compound	symmetry	functional	formation energy [eV per atom]	experimental value
Y5Ni2Al3	No. 63	r²SCAN	-0.45	-
Sr2GaSn3	No. 8	r²SCAN	-0.54	-
HfTiAs2	No. 186	r²SCAN	-1.11	-
CH6N2O3	Pbcn	r²SCAN+rVV10	-0.58	-
ZrPd6Pt	No. 123	r²SCAN	-0.46	-
rubidium disilicate	No. 15	r²SCAN	-2.72	Rb2Si2O5 (phase not stated): formation enthalpy -587.5 kcal/mol (298 K)
Sr3Au4Zn2	No. 12	r²SCAN	-0.69	-
Ga5Sn4	No. 139	r²SCAN	0.22	-